{"compound": "Mo(110) with its terrace covered by 0.9 I per nm²", "system": "etch step *MoI2 + *I → MoI3(g) (the Mo is an adatom, and takes I from the terrace), surface area of 1.12 nm² per cell", "method": "r²SCAN+rVV10", "Bader charge of the reacting I atom at the transition state [e]": -0.47}
{"compound": "Co(0001) with 1.2 I per nm² on its terrace", "system": "etch step *Co + *I → CoI(g) (the Co is an adatom, and takes I from the terrace), 0.84 nm² cell", "method": "r²SCAN+rVV10", "Bader charge of the reacting I atom at the transition state [e]": -0.37}